ordered GeTe$_{0.25}$Se$_{1.75}$ in P3m1, trigonal
functional: DFT-r2SCAN
elastic Debye temperature: 169.7 K

MgZrCo in Cmcm
functional: DFT-PBEsol
elastic Debye temperature: 329.0 K

GeHgNa$_{2}$SSe$_{2}$Te in P1, triclinic
functional: DFT-r2SCAN
elastic Debye temperature: 160.0 K

N$_{2}$TaTi in Pmc2$_{1}$, orthorhombic
functional: DFT-PBEsol
elastic Debye temperature: 414.1 K

BaCaO2 in P63/mmc
functional: HISS
elastic Debye temperature: 408.8 K

Cs$_{2}$F$_{4}$InRb in P2/m, monoclinic
functional: vdW-DF2
elastic Debye temperature: 178.7 K

B$_{2}$C$_{2}$Ca in Pnnm, orthorhombic
functional: DFT-PBEsol
elastic Debye temperature: 944.3 K

Sr2H2BrI in P4mm
functional: DFT-PBEsol
elastic Debye temperature: 232.6 K

BeB2C2 in Pnnm
functional: DFT-PBEsol
elastic Debye temperature: 1138 K

IrRuW$_{2}$ in P4/mmm, tetragonal
functional: DFT-HSE06
elastic Debye temperature: 416.2 K

Ag$_{2}$HfPt in I4/mmm, tetragonal
functional: DFT-PBEsol
elastic Debye temperature: 250.5 K

H$_{2}$SSc$_{2}$Se in P$\bar{3}$m1, trigonal
functional: DFT-PBEsol
elastic Debye temperature: 622.4 K